{"compound": "gaseous NbCl", "method": "r2SCAN-D4//PBE0-D3(BJ)", "energy of the broken-symmetry triplet relative to the quintet [kJ/mol]": 58.7}
{"compound": "gaseous VF", "method": "ωB97M-V//PBE0-D3(BJ)", "energy of the broken-symmetry triplet relative to the quintet [kJ/mol]": 46.1}
{"compound": "gaseous RuF2", "method": "PBE0-D3(BJ)", "remark": "spin-orbit coupling is treated only roughly", "energy of the broken-symmetry triplet relative to the quintet [kJ/mol]": 63.1}